1. O_3≡Si• defect near the SiO2/Si(001) interface (model 2), 2.6 Å into the amorphous SiO2 from interface 1, total charge 0, reaction: Si-Cl + H2O → Si-OH + HCl: HISS + transition-state theory with a kT/h prefactor (remark: one path at one site in one model; not checked against measurements) log10 of the zero-point-corrected forward rate per second (at 125 °C) -0.6, log10 of the zero-point-corrected forward rate per second (at 400 °C) 5.2, log10 of the zero-point-corrected reverse rate per second (at 125 °C) -6.9, log10 of the zero-point-corrected reverse rate per second (at 400 °C) 1.4